DFT results

Q: What does LDA give for a neutral missing gold atom (V(Au)) (site 6 of 7) in Au14InPd [Amm2, #38] (32-site supercell)?
A: The density of states within about 0.4 eV of the Fermi energy is 0.282 states/eV per atom.

Q: What does PBEsol give for O substituting for N in Ti4SnSiN2 [P-6m2] (1 in 8)?
A: The density of states within about 0.4 eV of the Fermi energy is 0.579 states/eV per atom.

Task: estimate the SCAN+rVV10 result for beta-AuTi3 [Pm-3n, #223].
Answer: density of states within about 0.4 eV of the Fermi energy 0.947 states/eV per atom

Task: estimate the N12 result for Ag5Ca6Ir [Cmmm, #65].
Answer: density of states within about 0.4 eV of the Fermi energy 0.577 states/eV per atom